## indium monoarsenide (InAs) [P4/nmm, no. 129]
HSE06+D3(BJ) results
remark: doubtful
electronic density of states near the Fermi level (within about 0.2 eV): 0.143 states/eV per atom

## CuInAsO4 [I-4, no. 82], using the AgCuAsO4 cell parameters
HSE results
remark: doubtful: it relaxed to a cell whose proportions differ from the given one's by over 8%
electronic density of states near the Fermi level (within about 0.2 eV): 0.202 states/eV per atom

## AgLa2Mg [Fm-3m, no. 225]
r²SCAN results
electronic density of states near the Fermi level (within about 0.2 eV): 1.155 states/eV per atom
mean carrier speed at the Fermi energy: 3.076 10⁵ m/s
Drude ħω_p (rms average over x, y and z): 4.048 eV
direction-averaged ρλ: 13.67 10⁻¹⁶ Ω m²

## Zn3Ru2La [P6/mmm, no. 191]
GGA-PBEsol results
electronic density of states near the Fermi level (within about 0.2 eV): 0.724 states/eV per atom
shear modulus (VRH average): 33.14 GPa
Hill-averaged Young's modulus: 91.48 GPa
second-order elastic constant C11: 140.5 GPa
second-order elastic constant C12: 114.7 GPa
second-order elastic constant C13: 102.5 GPa